DFT results

With SevenNet-0 (machine-learned potential), we obtain for BaSr<sub>2</sub>Ru<sub>3</sub>O<sub>9</sub> (R3m, rhombohedral) (remark: doubtful: the cell and its end members may not have kept one structure) an excess enthalpy over a mechanical mixture of R-3m BaRuO<sub>3</sub> and R-3m SrRuO<sub>3</sub> of 0.944 meV per atom.